Within transition-state theory on r2SCAN+rVV10, the reaction Mo(CO)6 → Mo(CO)5* + CO* at a full inhibitor layer of ethanol (bound by EtOH → C2H5O* + ½ H2; 6.7 per nm²), less one molecule per cell, on clean (100)-oriented TiN surface (1.78 nm² cell, gas at 10 Pa) (remark: not checked against measurements; with estimated vibrations) is found to have an activation energy for reaction out of the adsorbed state from the Arrhenius equation at 250 °C of 1.13 eV, a log10(A / s⁻¹) for the reaction from the adsorbed state at 250 °C of 10.6, a log10(k/s⁻¹) from the adsorbed state at 250 °C of -0.3 and a log10 of the site-normalised forward rate (s⁻¹) at 250 °C, reverse step neglected of -8.2.
Within transition-state theory on rev-vdW-DF2//r2SCAN+rVV10, the reaction CHO2* + H2O → HCOOH + OH* at a full inhibitor layer of HCOOH (bound by HCOOH → CHO2* + ½ H2; 7.4 per nm²) on bare tungsten(110) (1.48 nm² cell, gas at 10 Pa) (remark: r2SCAN+rVV10 missed its lab check on layers' densities and losses) is found to have an activation energy for reaction out of the adsorbed state from the Arrhenius equation at 250 °C of 0.67 eV, a log10(k/s⁻¹) from the adsorbed state at 250 °C of 5.9, a log10(k_rev/s⁻¹) at 250 °C of 11.7, an Arrhenius-form activation energy for release of the gaseous product from the surface at 250 °C of 1.05 eV, a log10(k_des/s⁻¹) of the gaseous product at 250 °C of 8.0 and a log10 γ (γ = reaction probability per collision) at 250 °C of -9.3.
Within transition-state theory on rev-vdW-DF2//r2SCAN+rVV10, the reaction O-H* + SiMe2(C2H4CF3)(NMe2) → O-SiMe2(C2H4CF3)* + HNMe2 (SiMe2(C2H4CF3)(NMe2) = (dimethylamino)dimethyl(3,3,3-trifluoropropyl)silane) on amorphous HfO2 with 6.7 OH per nm² (1.19 nm² cell, gas at 10 Pa) (remark: this method missed its lab check on sticking probabilities; a higher saddle may lie on the way; an upper limit; one patch of a glass that a learned potential made) is found to have an activation energy for reaction out of the adsorbed state from the Arrhenius equation at 250 °C of 0.83 eV, a log10(k/s⁻¹) from the adsorbed state at 250 °C of 4.2 and a log10 γ (γ = reaction probability per collision) at 250 °C of -7.2.
The reaction O-H* + Y(MeCp)3 → O-Y(MeCp)2* + MeCpH (Y(MeCp)3 = tris(methylcyclopentadienyl)yttrium) at a full inhibitor layer of (dimethylamino)trimethylsilane (bound by SiMe3(NMe2) + H* → SiC3H9* + C2H7N; 2.8 per nm²), less one molecule per cell, on amorphous SiO2 with 4.1 OH per nm² (1.45 nm² cell, gas at 10 Pa) was studied in transition-state theory on HSE06-D3(BJ)//r2SCAN+rVV10 (remark: not checked against measurements; one patch of a glass that a learned potential made; the slab has a lower form; with estimated vibrations), where its activation energy for reaction out of the adsorbed state from the Arrhenius equation at 250 °C equals 0.96 eV, its log10(k/s⁻¹) from the adsorbed state at 250 °C equals 1.8, its log10(k_rev/s⁻¹) at 250 °C equals 5.3 and its log10 γ (γ = reaction probability per collision) at 250 °C equals -7.6.
Within transition-state theory on optB88-vdW//r2SCAN+rVV10, the reaction HfCp(NMe2)3 → C11H22HfN3* + H* (by C-H scission; HfCp(NMe2)3 = (cyclopentadienyl)tris(dimethylamido)hafnium) at a full inhibitor layer of (dimethylamino)trimethylsilane (bound by SiMe3(NMe2) → SiC5H14N* + ½ H2; 1.9 per nm²) on bare ruthenium(0001) (1.57 nm² cell, gas at 10 Pa) (remark: not checked against measurements; an unconfirmed saddle; the inhibitors move aside, over an unknown barrier; with estimated vibrations) is found to have an activation energy for reaction out of the adsorbed state from the Arrhenius equation at 250 °C of 1.02 eV and a log10(k/s⁻¹) from the adsorbed state at 250 °C of -1.4.
The reaction MoCl5 → MoCl5* (between the inhibitors) at a full inhibitor layer of butanethiol (bound by BuSH → C4H9S* + ½ H2; 5.9 per nm²), less one molecule per cell, on bare copper(100) (1.01 nm² cell, gas at 10 Pa) was studied in transition-state theory on optB88-vdW//r2SCAN+rVV10 (remark: not checked against measurements; from a constrained structure, not a true saddle; the adsorbed precursor is ionized, so this holds only at about one per cell; the inhibitors move aside, over an unknown barrier; the reference layer relaxed to a lower form; the top may be a constrained point on the way into the layer; with estimated vibrations), where its activation energy for reaction out of the adsorbed state from the Arrhenius equation at 400 °C equals 0.50 eV, its log10(k/s⁻¹) from the adsorbed state at 400 °C equals 8.4 and its log10 of the site-normalised forward rate (s⁻¹) at 400 °C, reverse step neglected equals 4.1.
The reaction [C6H6N]H* + Hf(NMe2)4 → [C6H6N]Hf(NMe2)3* + HNMe2 (Hf(NMe2)4 = tetrakis(dimethylamido)hafnium) at a full inhibitor layer of aniline (bound by aniline → aniline*; 0.9 per nm²) on fluorine-functionalized amorphous Al2O3 at a coverage of 7.2 F/nm² (1.11 nm² cell, gas at 10 Pa) was studied in transition-state theory on r2SCAN+rVV10 (remark: not checked against measurements; an unconfirmed saddle; one patch of a glass that a learned potential made; the slab has a lower form; with estimated vibrations), where its activation energy for reaction out of the adsorbed state from the Arrhenius equation at 250 °C equals 0.63 eV, its log10(A / s⁻¹) for the reaction from the adsorbed state at 250 °C equals 13.1, its log10(k/s⁻¹) from the adsorbed state at 250 °C equals 7.0, its log10(k_rev/s⁻¹) at 250 °C equals 7.2 and its log10 γ (γ = reaction probability per collision) at 250 °C equals -0.1.
The reaction Mo(NMe2)3* + H2 → MoH(NMe2)2* + HNMe2 on β-Si3N4(0001) with 6.0 OH and 6.0 NH per nm², carrying the product of O-H* + Mo(NMe2)4 → O-Mo(NMe2)3* + HNMe2 (1.50 nm² cell, gas at 10 Pa) was studied in transition-state theory on ωB97M-V//r2SCAN+rVV10 (remark: not checked against measurements; a bond of the adsorbed molecule is much longer than in the gas; the precursor's own reaction is doubtful; the slab has a lower form), where its activation energy for reaction out of the adsorbed state from the Arrhenius equation at 250 °C equals 0.83 eV and its log10(k/s⁻¹) from the adsorbed state at 250 °C equals 5.4.
Within transition-state theory on ωB97M-V//r2SCAN+rVV10, the reaction MoOCl3* + H2 → MoHOCl2* + HCl on amorphous Ta2O5 with an OH density of 4.7 per nm², holding the product of O-H* + MoOCl4 → O-MoOCl3* + HCl (1.27 nm² cell, gas at 10 Pa) (remark: not checked against measurements; a lower path may exist; one patch of a glass that a learned potential made; the precursor's own reaction is doubtful; the slab has a lower form) is found to have an activation energy for reaction out of the adsorbed state from the Arrhenius equation at 250 °C of 1.11 eV, a log10(k/s⁻¹) from the adsorbed state at 250 °C of -0.3, a log10(k_rev/s⁻¹) at 250 °C of 6.2 and a log10 γ (γ = reaction probability per collision) at 250 °C of -13.2.